Calculated properties

OSeTh in P4/nmm, temperature: 300 by HSE → maximum directional lattice thermal conductivity κ_lat at room temperature (BTE with HSE06 force constants) 9.50 W m⁻¹ K⁻¹, average lattice thermal conductivity without isotope scattering at room temperature from the Boltzmann transport equation using HSE06 8.20 W m⁻¹ K⁻¹, τ_4ph⁻¹/τ_tot⁻¹ for heat-carrying phonons at room temperature (HSE06, Boltzmann equation) 4.9 %, phonon mean-free-path at a normalised accumulated thermal conductivity of 0.5 at room temperature (Peierls–Boltzmann equation, HSE06) 20.7 nm, lattice thermal conductivity along the a axis at room temperature from the Boltzmann transport equation with HSE06 9.50 W m⁻¹ K⁻¹, lattice thermal conductivity κ_b at room temperature from HSE06 BTE calculations 9.50 W m⁻¹ K⁻¹
CuGa5Se8 in P-42m by HSE → maximum directional lattice thermal conductivity κ_lat at room temperature (BTE with HSE06 force constants) 7.01 W m⁻¹ K⁻¹
ordered Mg0.125Cd0.875O in P3m1, temperature: 300 by HSE → maximum directional lattice thermal conductivity κ_lat at room temperature (BTE with HSE06 force constants) 11.71 W m⁻¹ K⁻¹, average lattice thermal conductivity without isotope scattering at room temperature from the Boltzmann transport equation using HSE06 10.53 W m⁻¹ K⁻¹, τ_4ph⁻¹/τ_tot⁻¹ for heat-carrying phonons at room temperature (HSE06, Boltzmann equation) 11.8 %, phonon mean-free-path at a normalised accumulated thermal conductivity of 0.5 at room temperature (Peierls–Boltzmann equation, HSE06) 74.4 nm, lattice thermal conductivity along the a axis at room temperature from the Boltzmann transport equation with HSE06 9.34 W m⁻¹ K⁻¹, lattice thermal conductivity κ_b at room temperature from HSE06 BTE calculations 9.34 W m⁻¹ K⁻¹
ordered Mg0.5Cd0.5Se in P-4m2, temperature: 300 by HSE → maximum directional lattice thermal conductivity κ_lat at room temperature (BTE with HSE06 force constants) 8.70 W m⁻¹ K⁻¹, average lattice thermal conductivity without isotope scattering at room temperature from the Boltzmann transport equation using HSE06 8.51 W m⁻¹ K⁻¹, τ_4ph⁻¹/τ_tot⁻¹ for heat-carrying phonons at room temperature (HSE06, Boltzmann equation) 19.2 %, phonon mean-free-path at a normalised accumulated thermal conductivity of 0.5 at room temperature (Peierls–Boltzmann equation, HSE06) 95.3 nm, lattice thermal conductivity along the a axis at room temperature from the Boltzmann transport equation with HSE06 8.70 W m⁻¹ K⁻¹, lattice thermal conductivity κ_b at room temperature from HSE06 BTE calculations 8.70 W m⁻¹ K⁻¹